First-principles data

CsCa(OH)3 in #161 / r2SCAN meta-GGA / magnetic moment per atom 0.0 μB/atom
Rh4CuAl3 in #229 / r2SCAN meta-GGA / magnetic moment per atom 0.0 μB/atom
MnPdAu in #107 / DFT (PBE) / magnetic moment per atom 0.0 μB/atom
iron phosphorus trisulfide (FePS3) in #2 / r²SCAN+rVV10 / magnetic moment per atom 0.0 μB/atom
HfRhGe in #216 / r2SCAN meta-GGA / magnetic moment per atom 0.0 μB/atom
BaMn4Sn2 in #136 / r2SCAN meta-GGA / magnetic moment per atom 0.0 μB/atom
Na3MoF6 in #14 / r²SCAN+U (remark: the magnetic order is undecided) / magnetic moment per atom 0.3 μB/atom
ErHf2B6 in #191 / DFT (PBE) (remark: 4f moments left out) / magnetic moment per atom 0.0 μB/atom
Np2IrGa8 in #123 / r2SCAN meta-GGA / magnetic moment per atom 0.0 μB/atom
iron(II) chromate (FeCrO4) in #7 / r²SCAN+U / magnetic moment per atom 0.0 μB/atom
K2CuF4 in I4/mmm / r2SCAN meta-GGA (remark: the magnetic order is undecided) / magnetic moment per atom 0.1 μB/atom
K2NiMnCl6 in #123 / r²SCAN+U / magnetic moment per atom 0.0 μB/atom
Cs2NaGaF6 in #82 / r2SCAN meta-GGA / magnetic moment per atom 0.0 μB/atom
UNSe in Cmce / r2SCAN meta-GGA (remark: the magnetic order is undecided) / magnetic moment per atom 0.7 μB/atom
K2CrBr4 in #2 / r²SCAN+rVV10 / magnetic moment per atom 0.0 μB/atom
Li14Sr2Ga3 in #155 / DFT (PBEsol) / magnetic moment per atom 0.0 μB/atom
Er2HfO4Br2 in #68 / DFT (PBE) (remark: 4f moments left out) / magnetic moment per atom 0.0 μB/atom
PdPtAl in #62 / DFT (PBE) / magnetic moment per atom 0.0 μB/atom
KLaCu2Sb2 in #12 / r2SCAN meta-GGA / magnetic moment per atom 0.0 μB/atom
Er3Cu4Si4 in #71 / DFT (PBE) (remark: 4f moments left out) / magnetic moment per atom 0.0 μB/atom
ordered HfSb0.5As0.5 in #115 / r2SCAN meta-GGA / magnetic moment per atom 0.0 μB/atom
Cs2Ag3TlP2 in R3m / r²SCAN+rVV10 / magnetic moment per atom 0.0 μB/atom
KBaCd2Tl2 in #194 / r2SCAN meta-GGA / magnetic moment per atom 0.1 μB/atom
AgFe2Cl8 in #12 / r²SCAN+U / magnetic moment per atom 0.0 μB/atom